First-principles data

wurtzite AlN with Sc on 37.5% of the cation sites, stress-free, one quasi-random Al30Sc18N48 cell, single domain; DFT (LDA); piezoelectric charge constant d33 47.1 pm/V; piezoelectric charge constant d31 -16.5 pm/V; piezoelectric charge constant d15 -2.4 pm/V; d33,f with in-plane substrate clamping, along c 18.22 pm/V
wurtzite GaN with Ca on 16.7% of the cation sites and Ge on 16.7% of the cation sites, stress-free, one quasi-random Ga32Ca8Ge8N48 cell, single domain; r2SCAN+rVV10 (remark: this method missed its lab check); piezoelectric charge constant d33 4.7 pm/V; piezoelectric charge constant d31 -2.3 pm/V; piezoelectric charge constant d15 -4.5 pm/V; d33,f with in-plane substrate clamping, along c 3.05 pm/V